| formula | space group | system | theory | remark | result |
|---|---|---|---|---|---|
| cubic krypton | No. 225 | under 4.5 GPa | HSE06+D3 | doubtful | hole effective mass (harmonic mean over directions) 1.126 m0 |
| tetragonal O5Sr2Y2 | No. 123 | - | DFT (PBEsol) | - | calculated minimum vertical band gap 2.407 eV |
| hexagonal CoGa4RuSc3 | No. 174 | - | SevenNet-l3i5 (machine-learned potential) | - | VRH shear modulus G 31.88 GPa; Hill-averaged Young's modulus 87.52 GPa; C11 164.8 GPa; C12 106.9 GPa; C13 89.11 GPa; C33 139.7 GPa |
| orthorhombic CrSb2Ti6 | No. 38 | - | PBEsol+DMFT | - | largest screened d-shell local moment in the paramagnetic phase 0.230 μ_B; highest instantaneous on-site magnetic moment of the d electrons 1.974 μ_B; QP mass enhancement 1.239 |
| Zn3Pt2Ga4 | C2/m | - | OFR2 | - | near-Fermi-level density of states (DOS, window half-width ≈ 0.2 eV) 0.301 states/eV per atom |
| monoclinic C18H12N2O2 | No. 5 | under 4 GPa | r2SCAN+D3(BJ) | - | lowest q = 0 optical phonon frequency ν_opt (minus sign if imaginary) 72.12 cm^-1 |
| triclinic C2H7N3O2 | No. 2 | under 1 GPa | HSEsol | - | calculated bandgap energy 5.0 eV |
| monoclinic AgAuS4 | No. 13 | +3% biaxial strain in (001), no Poisson relaxation | DFT (r2SCAN) | doubtful: two programs disagree under PBEsol | E_strain 9.830 meV atom⁻¹ |
| monoclinic IrMoNi | No. 11 | - | TM | - | formation energy from the elements -0.2 eV/atom |
| trigonal P2PbSi | No. 156 | -1.5% (0001) biaxial strain | rev-vdW-DF2 | - | a 3.693 Å; lattice parameter c 8.640 Å; calculated density 4.836 g/cm³; mean nearest-neighbour distance 2.354 Å; d_min(Pb–first shell) 2.636 Å; maximum first-shell bond length around lead 2.636 Å |
| NpO5Se | - | nanosheet | MACE-MPA-0+D3(BJ) (machine-learned potential) | - | mean 2D Young's modulus 23.24 N/m |
| trigonal InSbSe2Te | No. 156 | - | HSE12 | - | calculated bandgap energy 0.6 eV |